First-principles data

crystal & space group & system & theory & remark & highest-frequency Γ mode without LO–TO splitting [cm-1] \\
\hline
La₃Al₂ & Immm, no. 71 & keeping the La₃In₂ lattice & SG4 & without LO-TO splitting & 266 \\